Calculated properties

adlayer of MoCp on Si-terminated hexagonal MoSi2(10-11), slab cell with a surface area of 1.07 nm² | rev-vdW-DF2 (remark: not checked against measurements) | average formation energy per adsorbate at a coverage of 0.9 nm⁻², relative to bulk Mo and gas-phase CH4 and H2: 4.26 eV | average formation energy per adsorbate at a coverage of 1.9 nm⁻², relative to bulk Mo and gas-phase CH4 and H2: 4.32 eV | average formation energy per adsorbate at a coverage of 2.8 nm⁻², relative to bulk Mo and gas-phase CH4 and H2: 4.37 eV
adlayer of MoCp on Mo(321), slab cell with a surface area of 1.11 nm² | optB88-vdW//rev-vdW-DF2 (remark: not checked against measurements) | average formation energy per adsorbate at a coverage of 0.9 nm⁻², relative to bulk Mo and gas-phase CH4 and H2: 3.80 eV | average formation energy per adsorbate at a coverage of 1.8 nm⁻², relative to bulk Mo and gas-phase CH4 and H2: 3.65 eV | average formation energy per adsorbate at a coverage of 2.7 nm⁻², relative to bulk Mo and gas-phase CH4 and H2: 3.72 eV | average formation energy per adsorbate at a coverage of 3.6 nm⁻², relative to bulk Mo and gas-phase CH4 and H2: 4.02 eV | average formation energy per adsorbate at a coverage of 4.5 nm⁻², relative to bulk Mo and gas-phase CH4 and H2: 4.64 eV | average formation energy per adsorbate at a coverage of 6.3 nm⁻², relative to bulk Mo and gas-phase CH4 and H2: 5.66 eV